Computed values

## Ge_In + H near the interface of amorphous Al2O3 on amorphous In3GaZn2O8, z = 2.3 Å into amorphous In3GaZn2O8, with z = 0 at interface 1
r2SCAN results
remark: one site in one model; not checked against measurements
energy to release H to an interstitial site 5.3 Å into amorphous In3GaZn2O8, Fermi level at the VBM of amorphous In3GaZn2O8: -0.16 eV
Eb (positive if bound) vs. interstitial H 5.3 Å into amorphous In3GaZn2O8, EF at mid-gap of amorphous In3GaZn2O8: -0.16 eV
Eb (positive if bound) vs. interstitial H 5.3 Å into amorphous In3GaZn2O8, EF at the conduction band minimum of amorphous In3GaZn2O8: -0.16 eV